Simulation summary

lone O2 molecule on free-standing monolayer h-BN with a 10-atom double-hexagon pore, one H bonded to each of its 8 edge atoms, relaxed defect has inequivalent sides, one taken as the top; RPBE-D3(0) on r2SCAN+rVV10 geometries (remark: r2SCAN+rVV10 missed its lab check on the few such cases measured; the molecule can also react with the sheet; partly strain, at r2SCAN+rVV10's lattice constant); barrier to pass through the sheet from its physisorption well on the upper side: 0.050 eV